Calculated properties

At the GGA-PBEsol level, a sheet of Fe₃NiI₄Br₄ (remark: doubtful: the cell and its end members may not have kept one structure) shows a mixing enthalpy ΔH_mix with respect to NiIBr and FeIBr in the same 2D structure of 3.850 meV/atom.